Calculations on C12H11N5O2S (Pc) with r2SCAN+rVV10 yield an EFG V_zz (S) of 21.3 ×10²¹ V/m², an EFG asymmetry (S) of 0.61, a magnitude of e²qQ/h at the S site of 35.7 MHz and a highest S NQR frequency of 18.9 MHz.